{"formula": "SiGe", "sg": "No. 51", "xc": "GFN1-xTB (tight binding)", "energy relative to the P4322 order [meV/atom]": 0.615}